{"formula": "IrCu7", "sg": "P4/mmm", "xc": "HSE06", "calculated energy band gap [eV]": 0.00}
{"formula": "K3In2Br5", "sg": "I4/mmm", "xc": "PBEsol", "calculated energy band gap [eV]": 1.55}
{"formula": "Cs2LiAuF6", "sg": "I4/mmm", "case": "+6.75% shear, axes [110] and [001]", "xc": "HSE06", "calculated energy band gap [eV]": 3.73}
{"formula": "BeCd2ZnTe4", "sg": "R3m", "case": "biaxially strained by +3% in the (0001) plane", "xc": "MS0", "calculated energy band gap [eV]": 1.30}